First-principles data

transition-state theory on r2SCAN+rVV10 (no better than guessing on published processes) gives the initial uptake of Mo(CO)6 after the inhibitor (dimethylamino)trimethylsilane (100 Pa; a layer with a one-molecule gap in each cell wherever it stays) on bare Mo(110) vs. amorphous Si3N4, NH2 and NH densities 4.3 and 4.3 nm⁻² (gas-phase precursor at a pressure of 10 Pa) (remark: this method missed its lab check on sticking probabilities; first steps on ideal surfaces, not a film's selectivity; one patch of a glass that a learned potential made; the slab has a lower form; this approach missed its lab check on selectivity; uptake on Mo(110) may be too high) a log10 of the ratio of the uptake rate on Mo(110) to that on Si3N4 at 150 °C of 11.8, a log10 of the ratio of the uptake rate on Mo(110) to that on Si3N4 at 250 °C of 10.3 and a log10 of the ratio of the uptake rate on Mo(110) to that on Si3N4 at 350 °C of 9.3.